When the aqueous equilibrium [WO3(OH)]⁻ + HF + H2O ⇌ [WO2F(OH)2(H2O)]⁻ is calculated with PBE0-D3(BJ)/SMD//B3LYP-D4 with no outer waters (remark: not checked against measurements, and ωB97M-V/SMD's mean absolute error on binding constants is 8.1 log units), the log K at 25 °C is 3.5.

When the formation of [Sb(NH3)(OH)3] from [Sb(OH)3] and NH3 in aqueous solution is calculated with ωB97M-V/SMD//B3LYP-D4 with 12 explicit outer waters (remark: not checked against measurements, and ωB97M-V/SMD's mean absolute error on binding constants is 1.8 log units), the log K at 25 °C is 0.6 and the standard Gibbs free energy of reaction at 25 °C is -3.5 kJ/mol.

When the complexation of aqueous [TaO(OH)3(H2O)2] by C3H7NO2 to form [TaO(C3H7NO2)(OH)3(H2O)] with loss of H2O (ligand, in any protonation state: L-alaninate) is calculated with LC-ωPBE-D3(BJ)/SMD//B3LYP-D4 with no outer waters (remark: not checked against measurements, and ωB97M-V/SMD's mean absolute error on binding constants is 8.1 log units), the log K at 25 °C is 4.1.

We ran ωB97M-V/SMD//B3LYP-D4 with no outer waters on the complexation of aqueous [WO2(H3SiO4)(OH)(H2O)2] by H4SiO4 to form [WO2(H3SiO4)2(H2O)2] with loss of H2O (ligand, in any protonation state: silicate) (remark: not checked against measurements, and ωB97M-V/SMD's mean absolute error on binding constants is 8.1 log units) and found that its log K at 25 °C is 0.3 and its standard Gibbs free energy of reaction at 25 °C is -1.8 kJ/mol.

When the formation of [GeF2(OH)2(H2O)2] from [GeF(OH)3(H2O)] and HF in aqueous solution is calculated with ωB97M-V/SMD//B3LYP-D4 with no outer waters (remark: not checked against measurements, and ωB97M-V/SMD's mean absolute error on binding constants is 8.1 log units), the log K at 25 °C is 0.8 and the standard Gibbs free energy of reaction at 25 °C is -4.4 kJ/mol.

When the reaction [TeO(OH)5]⁻ + H2O2 ⇌ [TeO(HO2)(OH)4]⁻ + H2O in aqueous solution (ligand, in any protonation state: peroxide) is calculated with DLPNO-CCSD(T)/CBS//B3LYP-D4 plus ωB97M-V/SMD solvation with no outer waters (remark: not checked against measurements, and ωB97M-V/SMD's mean absolute error on binding constants is 8.1 log units), the log K at 25 °C is -0.5.

We ran PBE0-D3(BJ)/SMD//B3LYP-D4 with 12 explicit outer waters on the aqueous equilibrium [WO2(OH)2(H2O)2] + C6H6O ⇌ [WO2(C6H5O)(OH)(H2O)2] + H2O (ligand, in any protonation state: phenolate) (remark: not checked against measurements, and ωB97M-V/SMD's mean absolute error on binding constants is 1.8 log units) and found that its log K at 25 °C is 1.2.

When the aqueous ligand substitution [ZrCl3(OH)(H2O)2] + H⁺ + Cl⁻ → [ZrCl4(H2O)2] + H2O is calculated with ωB97M-V/SMD//B3LYP-D4 with 12 explicit outer waters plus a DLPNO-CCSD(T) correction found without them (remark: not checked against measurements, and ωB97M-V/SMD's mean absolute error on binding constants is 1.8 log units), the log K at 25 °C is -3.0.

When the aqueous ligand substitution [ZrCl(OH)3(H2O)2] + H⁺ + Cl⁻ → [ZrCl2(OH)2(H2O)2] + H2O is calculated with PBE0-D3(BJ)/SMD//B3LYP-D4 with no outer waters and a literature proton hydration energy (remark: not checked against measurements, and ωB97M-V/SMD's mean absolute error on binding constants is 8.1 log units), the log K at 25 °C is 9.5.

We ran DLPNO-CCSD(T)/CBS//B3LYP-D4 plus ωB97M-V/SMD solvation with no outer waters on the reaction [TaO(OH)4(H2O)]⁻ + H3PO4 ⇌ [Ta(HPO4)(OH)4(H2O)]⁻ + H2O in aqueous solution (ligand, in any protonation state: phosphate) (remark: not checked against measurements, and ωB97M-V/SMD's mean absolute error on binding constants is 8.1 log units) and found that its log K at 25 °C is 9.8.

We ran DLPNO-CCSD(T)/CBS//B3LYP-D4 plus ωB97M-V/SMD solvation with no outer waters on the complexation of aqueous Sn(OH)4(H2O)2 by C5H8O2 to form Sn(C5H7O2)(OH)3(H2O) plus 2 H2O (ligand, in any protonation state: acetylacetonate) (remark: not checked against measurements, and ωB97M-V/SMD's mean absolute error on binding constants is 8.1 log units) and found that its log K at 25 °C is 4.6.

When the reaction [Sb(HO2)(OH)5]⁻ + H2O2 ⇌ [Sb(HO2)2(OH)4]⁻ + H2O in aqueous solution (ligand, in any protonation state: peroxide) is calculated with PBE0-D3(BJ)/SMD//B3LYP-D4 with no outer waters (remark: not checked against measurements, and ωB97M-V/SMD's mean absolute error on binding constants is 8.1 log units), the log K at 25 °C is -0.6.

We ran ωB97M-V/SMD//B3LYP-D4 with 12 explicit outer waters on the aqueous equilibrium [MoO2(C6H5O2)(OH)(H2O)] + C6H6O2 ⇌ [MoO2(C6H5O2)2] + 2 H2O (ligand, in any protonation state: catecholate) (remark: not checked against measurements, and ωB97M-V/SMD's mean absolute error on binding constants is 1.8 log units) and found that its log K at 25 °C is -0.8 and its standard Gibbs free energy of reaction at 25 °C is 4.4 kJ/mol.

When the reaction [TeO(OH)5]⁻ + H4SiO4 ⇌ [TeO(H3SiO4)(OH)4]⁻ + H2O in aqueous solution (ligand, in any protonation state: silicate) is calculated with ωB97M-V/SMD//B3LYP-D4 with 12 explicit outer waters plus a DLPNO-CCSD(T) correction found without them (remark: not checked against measurements, and ωB97M-V/SMD's mean absolute error on binding constants is 1.8 log units), the log K at 25 °C is -2.5.

When the aqueous equilibrium [Zr(OH)2(H2O)6]²⁺ + C5H8O2 ⇌ [Zr(C5H7O2)(OH)(H2O)4]²⁺ + 3 H2O (ligand, in any protonation state: acetylacetonate) is calculated with PBE0-D3(BJ)/SMD//B3LYP-D4 with 12 explicit outer waters (remark: not checked against measurements, and ωB97M-V/SMD's mean absolute error on binding constants is 1.8 log units), the log K at 25 °C is 10.7.

When the aqueous equilibrium [SiO(OH)3]⁻ + C3H4O4 ⇌ [Si(C3H2O4)(OH)3]⁻ + H2O (ligand, in any protonation state: malonate) is calculated with ωB97M-V/SMD//B3LYP-D4 with 12 explicit outer waters plus a DLPNO-CCSD(T) correction found without them (remark: not checked against measurements, and ωB97M-V/SMD's mean absolute error on binding constants is 1.8 log units), the log K at 25 °C is 2.5.

When the aqueous ligand exchange reaction [SiO2(OH)2]²⁻ + C6H6O2 → [SiO(C6H4O2)(OH)2]²⁻ + H2O (ligand, in any protonation state: catecholate) is calculated with PBE0-D3(BJ)/SMD//B3LYP-D4 with no outer waters (remark: not checked against measurements, and ωB97M-V/SMD's mean absolute error on binding constants is 8.1 log units), the log K at 25 °C is 8.8.

We ran ωB97M-V/SMD//B3LYP-D4 with 12 explicit outer waters plus a DLPNO-CCSD(T) correction found without them on the aqueous equilibrium [WO3(OH)]⁻ + C2H5NO2 ⇌ [WO2(C2H4NO2)(OH)2]⁻ (ligand, in any protonation state: glycinate) (remark: not checked against measurements, and ωB97M-V/SMD's mean absolute error on binding constants is 1.8 log units) and found that its log K at 25 °C is 3.1.

We ran PBE0-D3(BJ)/SMD//B3LYP-D4 with no outer waters and a literature proton hydration energy on the aqueous equilibrium [MoO(OH)4]⁻ + Cl⁻ + H⁺ ⇌ [MoOCl(OH)3(H2O)]⁻ (remark: not checked against measurements, and ωB97M-V/SMD's mean absolute error on binding constants is 8.1 log units) and found that its log K at 25 °C is 9.0.

We ran ωB97M-V/SMD//B3LYP-D4 with 12 explicit outer waters plus a DLPNO-CCSD(T) correction found without them on the formation of [VO2(C2H4O2)(H2O)3]⁺ from [VO2(H2O)4]⁺ and C2H4O2 in aqueous solution with release of H2O (ligand, in any protonation state: acetate) (remark: not checked against measurements, and ωB97M-V/SMD's mean absolute error on binding constants is 1.8 log units) and found that its log K at 25 °C is -1.8.

We ran ωB97M-V/C-PCM//B3LYP-D4 with no outer waters on the aqueous ligand exchange reaction [Hf(OH)6]²⁻ + C2H4O2 → [Hf(C2H3O2)(OH)5]²⁻ + H2O (ligand, in any protonation state: acetate) (remark: not checked against measurements, and ωB97M-V/SMD's mean absolute error on binding constants is 8.1 log units) and found that its log K at 25 °C is 5.9.

When the complexation of aqueous TaO(OH)3(H2O)2 by C3H7NO3 to form Ta(C3H6NO3)(OH)4 plus 2 H2O (ligand, in any protonation state: L-serinate) is calculated with DLPNO-CCSD(T)/CBS//B3LYP-D4 plus ωB97M-V/SMD solvation with no outer waters (remark: not checked against measurements, and ωB97M-V/SMD's mean absolute error on binding constants is 8.1 log units), the log K at 25 °C is 3.9.

When the aqueous equilibrium [MoO2(OH)2(H2O)] + Cl⁻ + H⁺ ⇌ [MoO2Cl(OH)(H2O)2] is calculated with LC-ωPBE-D3(BJ)/SMD//B3LYP-D4 with no outer waters and a literature proton hydration energy (remark: not checked against measurements, and ωB97M-V/SMD's mean absolute error on binding constants is 8.1 log units), the log K at 25 °C is 5.6.

We ran DLPNO-CCSD(T)/CBS//B3LYP-D4 plus ωB97M-V/SMD solvation with no outer waters on the reaction [WO3(OH)]⁻ + H2O2 ⇌ [WO2(O2)(OH)]⁻ + H2O in aqueous solution (ligand, in any protonation state: peroxide) (remark: not checked against measurements, and ωB97M-V/SMD's mean absolute error on binding constants is 8.1 log units) and found that its log K at 25 °C is 5.2.